First-principles data

With r2SCAN, we obtain for Ca3Al2P4 (space group C2/c, #15) (at T = 300 K) a frequency at 50% cumulative lattice thermal conductivity of 61 1/cm and a frequency at 90% cumulative lattice thermal conductivity of 201 1/cm.